formula	symmetry	case	method	remark	result
cleavage of the POI–I bond in gas-phase POI$_{2}$	-	-	r2SCAN-D4//ωB97X-D3(BJ)	not checked against measurements	dissociation energy at 0 K 0.90 eV
diamond cubic Si	-	defect pair of gold on a lattice site and hydrogen at an interstitial site, charge -2, C3v symmetry, local vibrational mode: the only one, mainly a stretch of Au-H	HSE06 at r2SCAN's lattice	-	ω$_{harm}$ (64-site cell, 1 k-point) 1953 cm-1
the aqueous cleavage of the Ti-O bond of Ti(OH)3-OSi(OH)3 (a cluster model of a silicate of Ti) by OH⁻	-	3 further explicit waters, etchant at 1 mol/L, hydrolysis	ωB97M-V/C-PCM//B3LYP-D4	this method missed its lab check; includes the metal's uptake of water; the metal may hold too few waters; forms with a further bridge, which can be much lower, were left out	G(reactant complex) − G(separated reactants) at 25 °C -66.3 kJ mol⁻¹; product-complex free energy at 25 °C, referenced to the free reactants -39.1 kJ mol⁻¹
amorphous form of Ga$_{2}$O$_{3}$	-	O atom (neighbours Ga at 1.84 Å (which has 4 O), Ga at 1.90 Å (5 O), Ga at 1.91 Å (3 O); 3.06 Å from the defect) at an O vacancy (charge 0; the missing O was bonded to 3 Ga; nearest metals Ga at 1.5 Å, Ga at 1.7 Å, Ga at 2.2 Å, Ga at 3.3 Å and Ga at 3.5 Å), 1 eV broadening, energy scale calibrated to ZnO's measured peak	r2SCAN with half a core hole	not checked against measurements; a learned potential made the glass	O K-edge absorption intensity at the top of peak 1 of 2 (as a cross section) 1.24 Mb; O K-edge XANES peak height (absolute cross section, 2nd of 2 peaks) 0.70 Mb
wurtzite GaN	-	nitrogen vacancy, net spin 0 μB at charge +1 and 1 μB at charge 0	r²SCAN	one charge would lose its carrier to a band; from an extrapolated curve; such barriers missed their lab check, and real ones can be far lower	Marcus barrier for electron capture in charge state +1 0.21 eV; Marcus barrier height for hole trapping at the defect with charge 0 1.11 eV
bare AlN(10-10)	-	band of the rock of CH3 bonded to N (the 3rd highest in wavenumber of 4 such; one mode per cell) at the reacting site after the step SiMe3(NMe2) → SiMe3* + NMe2*, 0.9 nm² cell	r2SCAN+rVV10	the product may have lower forms	harmonic frequency 1099 cm-1; harmonic vibrational frequency upon H-to-D isotopic substitution 842 cm-1
gaseous GeH2(NHMe2)	-	name: (dimethylamine)dihydridogermanium	ωB97M-V//ωB97X-D3(BJ)	-	E(cation//cation) − E(cation//neutral) -0.66 eV
amorphous form of InGaZnO$_{4}$	-	In atom (bonded to 6 O; 3.92 Å from the defect) at an O vacancy holding one H (charge +1; as H on metal; the missing O was bonded to 1 In, 1 Ga and 1 Zn; nearest metals Ga at 1.7 Å, Zn at 2.1 Å, In at 2.3 Å, Zn at 2.8 Å and Zn at 3.0 Å)	r²SCAN	not checked against measurements; a learned potential made the glass; without the cell's charged background, about 0.2 eV higher per unit of positive charge; with the core hole its sign may differ	initial-state In 1s core-level binding energy shift relative to the In average in the defect-free film 0.32 eV; initial-state In 1s core-level shift (CLS) from the same atom's binding energy in the pristine structure -0.11 eV
RuAl intermetallic	#221	in uniaxial strain normal to (111), lateral lattice held	r²SCAN	run without spin, though a magnetic state lies lower at the highest stress; past the first instability in r2SCAN	shortest Al–Al bond length at peak stress among bonds present in the unstrained crystal 3.31 angstrom; d$_{max}$(Al–Al) at peak stress over the neighbour pairs of the undeformed lattice 3.31 angstrom
amorphous phase of In-Ga-Zn-O with 3:1:2 cation stoichiometry	-	O atom (bonded to 3 In and 1 Zn at 2.01 to 2.34 Å), defect-free, quenched sample 1	r²SCAN	such values missed their lab check; a learned potential made the glass	¹⁷O NMR quadrupolar coupling parameter C_Q 3.00 MHz; electric-field-gradient (EFG) asymmetry η 0.84
Au-for-Mo substitution in a freestanding 2H-phase MoTe$_{2}$ monolayer	-	-	HSE	the spin is unsure; may be a broken-symmetry spin state; such sites, shapes and spins missed their lab check	net spin magnetic moment (q = +1) 2 μ_B; net spin magnetic moment (q = 0) 1 μ_B; net spin magnetic moment (q = -1) 0.0 μ_B
SiCl adsorbed on Si-precovered Ru(0001) with 15.7 Si atoms per nm²	-	1.02 nm² cell	rev-vdW-DF2	this method missed its lab check on clean surfaces; the layer is metastable	formation energy referenced to gas-phase SiH$_{4}$, HCl and H$_{2}$ -1.73 eV; adsorption energy difference from the bare surface (positive if weaker) 0.91 eV
a shorted capacitor of tetragonal (P4mm) KNbO3 (001) between Al(001) electrodes	-	17 cation planes thick, ending in NbO2, fcc Al strained to fit the film, abrupt single-domain model	PBEsol on r2SCAN+rVV10 geometries	the same calculation in r2SCAN+rVV10 missed its lab check; sensitive to the k-mesh; carriers spilled into the film in r2SCAN+rVV10, so barriers and fields reflect a pinned band edge, not the interface; includes any change in the interface's bonding	ferroelectric modulation of the electron barrier height (polarisation away from minus towards the electrode) -0.03 eV
a-Si:H with C_H = 10 at.% (simulation cell: H$_{12}$Si$_{108}$)	-	reaction Si-H + HF → Si-F + H2 of one molecule with one Si-H bond, at one 1.5 Å bond picked as typical, with the attacked Si bonded to H at 1.50, Si at 2.30, Si at 2.30 and Si at 2.36 Å, and the leaving H to 1 Si	rev-vdW-DF2 on r2SCAN+rVV10 geometries	barely checked against measurements; a learned potential made the glass; some cells of the glass have a lower form; probably about 0.2 eV too low, to judge by coupled cluster on molecules	transition-state energy relative to the gas-phase molecule and pristine glass 1.12 eV
ruthenium silicide RuSi	#221	C at a vacancy trap on the Ru sublattice, C next to 2 Si and 3 Ru	r²SCAN	-	partial charge on carbon from Bader analysis -1.96 e; volume of the C atom's Bader basin 11.5 Å³
ScCl$_{3}$⁻ formation through loss of neutral H$_{2}$O in DEA to gaseous ScCl$_{3}$(OH$_{2}$)	-	-	CCSD(T)//ωB97X-D3(BJ)	not checked against measurements	0 K thermochemical limit for the reaction -0.44 eV